Within DFT-r2SCAN, Ti at the Σ19 (331)[1-10] symmetric tilt grain boundary in fcc Al (substituting for Al 1.9 Å from the boundary plane, one solute atom per 0.87 nm²) (remark: this method missed its lab check; may depend on the cell's size) is found to have a dopant or impurity segregation energy, bulk Al substitutional site as zero (negative if trapped) of 0.16 eV.